Calculated properties

According to DFT-r2SCAN, tetragonal Fe$_3$Co$_4$Ge(112) surface [P4/mmm] has a work function of 4.80 eV.